Simulation summary

tetragonal SrHfO3 (I4/mcm, #140), (100) surface plane, 8.6 Å film by DFT (PBE) => valence band maximum below the vacuum level 5.6 eV